{"formula": "an isolated pair of neutral Ni and Hg atoms", "case": "lowest electronic state found, spin-unrestricted", "xc": "scalar-relativistic r2SCAN", "expectation value of S² (1.4 Å apart)": 0.00, "expectation value of S² (1.5 Å apart)": 0.00, "expectation value of S² (1.6 Å apart)": 0.14, "expectation value of S² (1.8 Å apart)": 0.53, "expectation value of S² (2 Å apart)": 2.02, "expectation value of S² (2.2 Å apart)": 2.02}
{"formula": "gaseous Rh(C5Me5)(CO)", "case": "name: carbonyl(pentamethylcyclopentadienyl)rhodium", "xc": "binary-encounter-Bethe (BEB) theory on Hartree-Fock orbitals with an ωB97M-V threshold", "remark": "not checked against measurements; Hartree-Fock's electronic state may differ from DFT's; a ground state's spin is unsure", "total electron-impact ionization cross section at 8 eV [Å²]": 0.603, "total electron-impact ionization cross section at 10 eV [Å²]": 1.43, "total electron-impact ionization cross section at 12 eV [Å²]": 2.68, "total electron-impact ionization cross section at 15 eV [Å²]": 5.11, "total electron-impact ionization cross section at 20 eV [Å²]": 11.5, "total electron-impact ionization cross section at 30 eV [Å²]": 21.3}
{"formula": "unpassivated Cu2O(111) surface", "case": "top Cu atom (originally bonded to 1 O) carrying 1 hfac (the surface has 1 H on its O atoms), in-plane supercell area: 1.24 nm2", "xc": "r2SCAN+rVV10", "Bader charge of the Cu atom [e]": 0.69, "total Bader charge of the ligands [e]": -0.86, "outward displacement of the Cu atom [Å]": 0.55, "length of the Cu atom's shortest bond to the surface [Å]": 1.89, "number of the Cu atom's remaining bonds to the surface": 1}
{"formula": "CoAl", "sg": "Pm-3m", "case": "cleavage on the (111) plane, cut between atomic planes 0.81 Å apart, with Al outermost on one side and Co on the other", "xc": "r2SCAN", "density of broken bonds [per nm²]": 87.1, "longitudinal elastic stiffness along the plane's normal [GPa]": 420}
{"formula": "gas-phase reaction SiCl2F2 → SiClF2 + Cl", "xc": "r2SCAN-D4//PBE0-D3(BJ)", "reaction enthalpy at 298 K [kJ/mol]": 468.6}
{"formula": "pristine (100) surface of TiN", "case": "1,3-diisopropylimidazol-2-ylidene adsorbed, 1.16 nm² periodic slab model", "xc": "r2SCAN+rVV10", "remark": "crowded by its periodic images", "change in the cell's dipole moment on adsorption (positive if its positive end points outward) [e Å]": 0.70, "change in work function on adsorption [eV]": -1.10, "zero-point correction to the adsorption energy [eV]": 0.02, "harmonic entropy of adsorption (250 °C, 1 bar) [J/(mol K)]": -187}
{"formula": "amorphous Al2O3 surface with an OH density of 7.2 nm⁻²", "case": "reaction O-H* + Mo(PhEt)2 → O-Mo(PhEt)(PhEt·H)* (Mo(PhEt)2 = bis(ethylbenzene)molybdenum) at a full inhibitor layer of ethanol (bound by EtOH + OH* → C2H5O* + H2O; 5.4 per nm²), 1.11 nm² periodic slab model", "xc": "rev-vdW-DF2//r2SCAN+rVV10", "remark": "not checked against measurements; a spectator ligand has slipped on or left its metal; crowded by its periodic images; from a constrained structure, not a true saddle; one patch of a glass that a learned potential made; the slab has a lower form", "activation barrier (from the adsorbed state) [eV]": 3.62}
{"formula": "dissociation of adsorbed BNB into adsorbed BN and B on Mo(110)", "xc": "r2SCAN+rVV10//rev-vdW-DF2", "remark": "not checked against measurements", "reaction energy (each species adsorbed separately) [eV]": 0.04}
{"formula": "bixbyite In2O3", "sg": "Ia-3", "case": "Ag on In's site, on the 24d site with 6 O neighbours at a mean 2.19 Å", "xc": "r2SCAN", "distance from the Ag atom to its nearest neighbour, O (charge +2) [Å]": 2.03, "displacement of the Ag atom from the lattice site (charge +2) [Å]": 0.04, "distance from the Ag atom to its nearest neighbour, O (charge +1) [Å]": 2.02, "displacement of the Ag atom from the lattice site (charge +1) [Å]": 0.05, "distance from the Ag atom to its nearest neighbour, O (charge 0) [Å]": 2.00, "displacement of the Ag atom from the lattice site (charge 0) [Å]": 0.14}
{"formula": "pseudomorphic Ta/Au(100)", "case": "2 ML thick", "xc": "r2SCAN+rVV10", "work function [eV]": 4.99, "shortest distance from the first layer to substrate Au [Å]": 2.88, "Bader charge per atom of the first layer [e]": 0.64, "magnitude of the top layer's Hirshfeld spin moment per atom [μB]": 0.00, "top layer's d-band centre relative to the Fermi level [eV]": 1.00}
{"formula": "gas-phase dissociative electron attachment e⁻ + Si(OH)3(OEt) → Si(OH)2(OEt)⁻ + OH", "xc": "PBE0-D3(BJ)//ωB97X-D3(BJ)", "remark": "not checked against measurements", "thermochemical threshold energy at 0 K [eV]": 4.37}
{"formula": "AlMe2Cl adsorbed on bare RuAl(110)", "case": "coverage 1.00 per nm², reacted: split into AlC2H6 (on Ru) and Cl (on Al and Ru), 1 Al-Cl bond opened", "xc": "vdW-DF2", "remark": "the same calculation in r2SCAN+rVV10 missed its lab check; counts from the monomer, though the vapour can be largely dimers; other products may be lower", "reactive adsorption energy from the gas (negative if exothermic) [eV]": -1.02}
{"formula": "atomic O adsorbed on Si-terminated hexagonal MoSi2(10-11)", "xc": "rev-vdW-DF2", "net Bader charge on the adsorbate [e]": -1.61, "work function change on adsorption (one adsorbate per 1.07 nm²) [eV]": 0.10, "highest harmonic wavenumber of the adsorbate [cm-1]": 622}
{"formula": "interstitial H atom in the vicinity of the a-HfO2/a-In3GaZn2O8 interface", "case": "distance to interface 2 = 0.1 Å, in a-HfO2, CN(O) = 1 at q = +1, CN(Hf) = 1 and CN(In) = 1 at q = -1", "xc": "HSE06", "remark": "one site in one model; this method missed its lab check", "isotropic H-1 hyperfine coupling of the atom with the most spin (charge state 0) [MHz]": 1261.2}
{"formula": "Ga2O3 (amorphous)", "case": "Ga atom (bonded to 4 O at 1.85 to 1.88 Å) (the higher in coupling of 2 such), defect-free, melt-quenched sample 4", "xc": "HSE06 on r2SCAN geometries", "remark": "such values missed their lab check; a learned potential made the glass", "quadrupole coupling C_Q of ⁷¹Ga [MHz]": 36.0}
{"formula": "silicon (100) surface (2×1) whose dimers each carry one hydrogen atom and one OH group, with all the groups on the same side of the row", "case": "C atom (in C2HF3O2; bonded to 2 O and C, and to Si of the surface) of reacted CF3COOH (inserted into a surface Si-Si bond), at a coverage of 0.85/nm²", "xc": "PBEsol ΔSCF on r2SCAN+rVV10 geometries", "remark": "not checked against measurements; other products may be lower", "core-level C 1s binding-energy shift (relative to C bonded to 2 O and C in gaseous CF3COOH) [eV]": -3.99}
{"formula": "rutile GeO2", "sg": "P42/mnm", "case": "Ru migration by the interstitial mechanism, path: the lowest for long-range travel along one line, charge +2", "xc": "r2SCAN", "remark": "not checked against measurements", "migration barrier [eV]": 2.61}
{"formula": "α-cristobalite SiO2(101) with 4.9 single silanols per nm²", "case": "N atom (in C4H12N2Sn; bonded to 2 C and Sn) of the adsorbed product of the step O-Sn(NMe2)3* + H → O-Sn(NMe2)2* + HNMe2 (earlier: Sn(NMe2)4 binds at O-H and loses NMe2 as HNMe2), coverage 0.61 per nm²", "xc": "PBEsol ΔSCF on r2SCAN+rVV10 geometries", "remark": "not checked against measurements; the product may have lower forms; about the mean of a spin-split line", "core-level N 1s binding-energy shift (relative to N bonded to 2 C and Sn in gaseous Sn(NMe2)4) [eV]": 0.16}
{"formula": "gas-phase reaction SiH3(NHiPr) → SiH4 + HN=CMe2", "xc": "ωB97M-V//PBE0-D3(BJ)", "remark": "not checked against measurements", "reaction enthalpy at 298 K [kJ/mol]": 120.6, "Gibbs energy of reaction at 298 K and 1 bar [kJ/mol]": 79, "Gibbs energy of reaction at 500 K and 1 bar [kJ/mol]": 49, "Gibbs energy of reaction at 700 K and 1 bar [kJ/mol]": 21}
{"formula": "cubic Y3Ni6Al2", "sg": "No. 229", "case": "relaxed using the r2SCAN functional", "xc": "PBEsol + Boltzmann transport with a constant mean free path", "remark": "not checked against measurements", "transverse orbital magnetoresistance Δρ/ρ (averaged over three axes, with field times mean free path at 100 T nm) [%]": 4.3, "transverse orbital magnetoresistance Δρ/ρ (averaged over three axes, with field times mean free path at 1000 T nm) [%]": 76, "longitudinal orbital magnetoresistance Δρ/ρ (averaged over three axes, with field times mean free path at 100 T nm) [%]": 2.5, "longitudinal orbital magnetoresistance Δρ/ρ (averaged over three axes, with field times mean free path at 1000 T nm) [%]": 31}
{"formula": "4H-silicon carbide", "case": "substitutional Be on the C site, 4H structure, beryllium shifted off the quasicubic carbon site to an interstitial-like position next to the vacancy, 1×10²⁰ defects per cm³ in the +4 charge state, ignoring scattering by free carriers", "xc": "r2SCAN + T-matrix and Boltzmann transport", "remark": "this method missed its lab check on dopants that give free carriers; the defect's scattering is probably a little low", "mean phonon-defect scattering rate (2 THz) [ns⁻¹]": 0.28, "mean phonon-defect scattering rate (3 THz) [ns⁻¹]": 2.0, "mean phonon-defect scattering rate (4 THz) [ns⁻¹]": 19, "mean phonon-defect scattering rate (6 THz) [ns⁻¹]": 190, "mean phonon-defect scattering rate (8 THz) [ns⁻¹]": 130, "mean phonon-defect scattering rate (12 THz) [ns⁻¹]": 160}
{"formula": "I atom transfer from adsorbed TaI5 to the Si-terminated TaSi2(10-12) surface, leaving TaI4*", "xc": "RPBE//rev-vdW-DF2", "remark": "this method puts whole depositions too far uphill; the surface itself rearranges", "reaction energy (each species adsorbed separately) [eV]": -1.15}
{"formula": "elementary step cyclo[C(CCH2)CCHCHCH]* → cyclo[C(CCH)CCHCHCH]* + H* on the Ni/Si-terminated NiSi(111) surface", "xc": "harmonic transition-state theory on rev-vdW-DF2", "remark": "this method missed its lab check on barriers", "log10 of the forward rate constant in s⁻¹ (200 °C)": 3.7, "log10 of the forward rate constant in s⁻¹ (300 °C)": 5.5, "log10 of the forward rate constant in s⁻¹ (400 °C)": 6.8, "log10 of the backward rate constant in s⁻¹ (300 °C, per site at unit coverages)": 1.5}
{"formula": "O-site N in amorphous In-Ga mixed oxide ([In]:[Ga] = 3:1)", "case": "O position with first-shell Ga at 1.84, 1.98 Å and In at 2.24, 2.43 Å in the undefected host, EF at the CB minimum, (1/2)N2 and (1/2)O2 as energy references", "xc": "HISS", "remark": "a learned potential made the glass; not checked against measurements, and a related check on crystals missed; one site in one model", "formation energy (charge +1) [eV]": 5.27, "formation energy (charge -1) [eV]": 3.89}